Calculated properties

According to r2SCAN ΔSCF, a Zn atom (neighbours O at 1.96, 1.98 and 2.03 Å; H at 1.65 Å; nearest metal In at 3.13 Å; 1.65 Å from the defect) at an O vacancy holding one H (charge -1; as H on metal; the missing O was bonded to 2 In and 1 Zn; nearest metals In at 1.5 Å, In at 1.8 Å, Zn at 2.1 Å, Ga at 3.3 Å and Zn at 3.5 Å) in amorphous InGaZnO4 of low density (5.24 g/cm³) (remark: not checked against measurements; a learned potential made the glass; it may ionize in a larger cell; metals trap two of the electrons, and in HSE06 such forms are almost never as stable as charge +1; without the cell's charged background, about 0.2 eV higher per unit of positive charge) has a core-level Zn 2p binding-energy shift (relative to its element's mean in the defect-free film) of -0.22 eV.